DFT results

Crystal, Space group, Theory, Conduction-band effective mass [m0]
tetragonal CaAl₂ZrO₆, I-42m, PBE, 1.19